First-principles data

| Crystal | Space group | System | Functional | Remark | E<sub>rel</sub> (reference: P4/nmm ordering, 100% unlike pairs) [meV atom⁻¹] |
|---|---|---|---|---|---|
| ordered W<sub>0.5</sub>Mo<sub>0.5</sub>O<sub>3</sub> | P4/nmm, no. 129 | 33% unlike-species pairs, P4/nmm ordering | HSE06 hybrid DFT | doubtful: it includes the strain energy of another functional's geometry | -0.951 |